Task: estimate the HSE06 with PBEsol spin-orbit shift result for GaSe (P doping 10^18.65/cm³, O doping 10^16/cm³, growth temp. 400°C, anion share 1).
Answer: acceptor level 0.337 eV

Q: What does r²SCAN give for the (001) face of CuNi5Mg2B (space group I4mm) (without spin polarization)?
A: The surface energy is 2.05 J/m².

Q: What does r²SCAN+rVV10 give for the (01-12) face of BeBaPH (space group P3m1)?
A: The surface energy is 0.90 J/m².

Experiment gives Zn2P2S6 (C2/m) a density of 3.207 g/cm³ (monoclinic, calculated from X-ray cell).
Task: estimate the r²SCAN+rVV10 result for zinc hexathiohypodiphosphate (space group C2/m).
Answer: density 3.23 g/cm³, energy above competing phases -3 meV/atom and cohesive energy 3.42 eV/atom